First-principles data

We ran HSE on Ga₅P₃Se₃ [Pmm2] (carriers: holes) and found that its HSE06 hole effective mass along the lightest direction is 0.28 m0, its assured hole density-of-states effective mass (HSE06) is 1.53 m0, its HSE06 hole complexity factor is 3.3, its assured hole complexity factor calculated with the HSE06 hybrid functional is 3.3 and its minimum vertical separation between the two highest valence bands near the VBM (HSE06) is 0.74 eV.